{"formula": "Si36N22C28H54 model of a-SiCN:H at 39 at% H", "case": "reaction Si-C + H2O → Si-OH + H-C of one molecule with one Si-C bond, for one representative 1.9 Å Si–C bond, attacked Si coordinated by 1 N and 3 C, leaving C by 1 H and 3 Si, at 104°, 110° and 121° to the breaking bond", "xc": "transition-state theory on r2SCAN+rVV10", "remark": "not checked against measurements; the glass is a bond-switching model; no tunnelling or back reaction", "log10 of the prefactor in s⁻¹ (including the zero-point term, 25 °C)": 14.4, "log10 of the rate constant in s⁻¹ (once the molecule is beside the bond, 400 °C)": -2.4, "log10 of the rate per bond in s⁻¹ (in equilibrium with the gas at 1 bar, 400 °C)": -10.6, "log10 of the prefactor in s⁻¹ (including the zero-point term, 400 °C)": 13.2, "log10 of the rate constant in s⁻¹ (once the molecule is beside the bond, 900 °C)": 3.9, "log10 of the rate per bond in s⁻¹ (in equilibrium with the gas at 1 bar, 900 °C)": -3.8}